{"compound": "MgZn2SSe2 (100)", "space_group": "No. 119", "system": "9.9 Å film", "method": "DFT-r2SCAN", "calculated minimum direct energy gap [eV]": 2.707}
{"compound": "MgSnPAs (010)", "space_group": "No. 9", "system": "4.2 Å film", "method": "optPBE-vdW", "calculated minimum direct energy gap [eV]": 1.482}
{"compound": "BaCF (010)", "space_group": "No. 12", "system": "8.7 Å film", "method": "PBEsol+D3", "calculated minimum direct energy gap [eV]": 3.114}
{"compound": "PbZrO3", "space_group": "P21/c", "method": "sX-LDA", "calculated minimum direct energy gap [eV]": 3.779}
{"compound": "Ga2AlPAs2 (010)", "space_group": "No. 44", "system": "11.9 Å film", "method": "GW (G0W0 from r²SCAN)", "calculated minimum direct energy gap [eV]": 2.432}
{"compound": "Rb2AgNbSe4", "space_group": "Fddd", "system": "(100) surface, 6.0 Å film", "method": "DFT-PBEsol", "calculated minimum direct energy gap [eV]": 0.213}
{"compound": "SrTe3 (100)", "space_group": "No. 113", "system": "11.6 Å film", "method": "HISS", "calculated minimum direct energy gap [eV]": 1.608}
{"compound": "Mg2HgZn2Se5", "space_group": "No. 160", "method": "DFT-HSE06", "calculated minimum direct energy gap [eV]": 1.474}